Computed values

| Compound | Space group | System | Method | Remark | Result |
|---|---|---|---|---|---|
| MgZn4Se5 | I-4m2 | -4.5% biaxial strain in the (001) plane, other dimensions held | DFT (r2SCAN) | - | wavenumber of the lowest-lying optical phonon at the Brillouin zone centre (negative if imaginary) 42.01 cm^-1; average high-frequency dielectric constant 5.873; n_∞ (orientational average) 2.424; birefringence Δn (n_e − n_o) 0.007 |
| lithium triniobate | Cm | - | DFT-PBEsol | - | heat of formation -2.63 eV per atom |
| Ba2 In3 Mg1 | Cm | at p = 1 GPa | hybrid DFT (HSE06) | - | theoretical electronic band gap 0.00 eV |
| LaYInZn | F-43m | - | hybrid DFT (HSE06) | - | C44 47.72 GPa; Hill-averaged Poisson ratio 0.253; longitudinal sound velocity v_l (polycrystalline) 3.984 km s⁻¹; polycrystalline shear wave velocity 2.290 km s⁻¹; Debye characteristic temperature from elastic data 251.8 K |
| I4 In1 Na1 Rb2 | P2/m | (100)-plane biaxial strain: -0.75% | DFT (r2SCAN) | - | theoretical lowest direct bandgap 3.241 eV |
| wurtzite GaP | P63mc | +1.5% biaxial strain in the (10-10) plane | DFT-PBEsol | - | wavenumber of the lowest-lying optical phonon at the Brillouin zone centre (negative if imaginary) 76.91 cm^-1 |
| Ni1 Sc2 Zn1 | P4/mmm | - | hybrid DFT (HSE06) | - | heat of formation -0.46 eV per atom |
| Ba2 Hf1 Mn1 O6 | Fm-3m | - | HISS | not the ground state | bulk modulus B 191 GPa |
| Ga2 In1 N2 Sb1 | Cm | - | hybrid DFT (HSE06) | doubtful: it relaxed to a cell whose proportions differ from the given one's by over 8% | theoretical electronic band gap 0.00 eV |
| Mg1 Sc1 Y1 | I4mm | - | DFT-PBEsol | - | volume 25.6 Å^3/atom |
| ThCr2Si2-type SrRh2As2 | - | - | DFT (r2SCAN) | - | volume 19.9 Å^3/atom |
| orthorhombic silicon disulfide | Ibam | -1.5% [100] uniaxial strain | PET-MAD-S 1.6+D3(BJ) (machine-learned potential) | - | wavenumber of the lowest-lying optical phonon at the Brillouin zone centre (negative if imaginary) 76.97 cm^-1 |
| Ag1 La3 N3 | P4/mmm | - | BEEF-vdW | - | density of states N(E) averaged over approximately E_F ± 0.2 eV 0.373 states/eV per atom |
| Ag1 Ba1 Sb1 Sn1 | Cmcm | with the lattice vectors of BaCuSnSb | DFT-PBEsol | - | density of states N(E) averaged over approximately E_F ± 0.2 eV 0.350 states/eV per atom |
| C1 N2 Ta1 W2 | C2 | at p = 5 GPa | DFT (r2SCAN) | without LO-TO splitting | ω_max(Γ) 690 cm^-1 |
| Ac1 La1 S2 Se2 Tl2 | P2/m | +2.25% [010]/[100] shear strain | HSE12 | - | theoretical lowest direct bandgap 2.928 eV |
| As1 Ga3 P1 Sb1 | Imm2 | - | WC | - | theoretical lowest direct bandgap 0.181 eV |
| Ba3 O7 Ti2 | Fmm2 | -0.75% [010] uniaxial strain | DFT-PBEsol | without LO-TO splitting | ω_max(Γ) 624 cm^-1 |
| Pt1 S6 Sn1 Zr1 | P3m1 | - | PET-OMAD-S+D3(BJ) (machine-learned potential) | doubtful: it relaxed to a cell whose proportions differ from the given one's by over 8%; without LO-TO splitting | ω_max(Γ) 360 cm^-1 |
| Sr2Y | I4/mmm | on the lattice of Sr2Ca | HISS | - | average band velocity magnitude at E_F 2.544 10⁵ m/s |
| RuTiAl | I4mm | +4.5% shear strain between [110] and [001] | HSE12 | - | theoretical electronic band gap 0.00 eV |
| Ag1 Ba2 Li1 P2 | P-6m2 | with the lattice vectors of LiBa2AgAs2 | r2SCAN+D3(BJ) | - | theoretical electronic band gap 0.88 eV |
| Ge1 O4 Si1 | Cmmm | (001)-plane biaxial strain: -2% | MACE-MPA-0+D3(BJ) (machine-learned potential) | - | volume 8.5 Å^3/atom |
| Hf1 Pd6 Zn1 | P4/mmm | (001)-plane biaxial strain: +0.75% | DFT (r2SCAN) | - | wavenumber of the lowest-lying optical phonon at the Brillouin zone centre (negative if imaginary) 99.25 cm^-1 |